According to DFT-r2SCAN, tetragonal FeWO4Cl [P4/nmm] has a Curie–Weiss temperature of -236 K.
According to DFT-r2SCAN, Cs3Pt2O4 [Cmcm] has a Curie–Weiss temperature of -33 K.
At the DFT-r2SCAN level, Ti4Fe [I4/mmm] (remark: With all its spins parallel, the crystal lies 2.0 meV per spin above this order in r2SCAN, which is far less than in the model. So its spins don't follow the model, and none of these values can be relied on) shows a Curie–Weiss temperature of -129 K.
According to r2SCAN+U, monoclinic BaMgCoF6 [C2/c] has a Curie–Weiss temperature of -0.21 K.
At the r2SCAN+U+rVV10 level, K2VBr6 [C2/m] shows a Curie–Weiss temperature of 2.3 K.
At the DFT-r2SCAN level, La5Sb3 [P63/mcm] shows a Curie–Weiss temperature of 3.8 K.
At the r2SCAN+U+rVV10 level, monoclinic NiAl2Cl8 [C2/c] shows a Curie–Weiss temperature of -0.58 K.
At the r2SCAN+U level, trigonal AgNiInF6 [P-31c] shows a Curie–Weiss temperature of -0.82 K.
At the DFT-r2SCAN level, hexagonal Mo4Co3 [P6/mmm] shows a Curie–Weiss temperature of 971 K.
According to r2SCAN+rVV10, triclinic Nb2F13 [P-1] has a Curie–Weiss temperature of 0.57 K.
According to r2SCAN+U+rVV10, monoclinic RbNaCoBr4 [P2_1/m] has a Curie–Weiss temperature of -6.1 K.
According to DFT-r2SCAN, monoclinic Zr3CoIr [C2/m] has a Curie–Weiss temperature of 90 K.
According to r2SCAN+U+rVV10, C4H12N2O10P2V2 [P21/c] has a Curie–Weiss temperature of -3.5 K.
According to DFT-r2SCAN, hexagonal Ti6PdSn2 [P-62m] (remark: With all its spins parallel, the crystal lies 29 meV per spin above this order in r2SCAN, which is far less than in the model. So its spins don't follow the model, and none of these values can be relied on) has a Curie–Weiss temperature of -426 K.
At the r2SCAN+U level, monoclinic CuCr3(PO4)4 [Pm] shows a Curie–Weiss temperature of 24 K.
According to r2SCAN+U, RbMnW2O8 [C2/m] has a Curie–Weiss temperature of -18 K.